Computed values

1. La₄VOSe₆ [No. 186]: DFT-r2SCAN average vibrational frequency of the lanthanum atoms 107 cm⁻¹, average vibrational frequency of the vanadium atoms 179 cm⁻¹, average vibrational frequency of the oxygen atoms 331 cm⁻¹, average vibrational frequency of the selenium atoms 133 cm⁻¹